Simulation summary

Formula	Symmetry	System	Theory	Remark	Workfunction [eV]
BaScAs	P4/nmm	(101) surface, 11.9 Å film	BEEF-vdW	-	2.54
tetragonal Ga₂In₂Mg(100)	P4/mbm	film 3.6 angstroms in thickness	r²SCAN	doubtful	3.79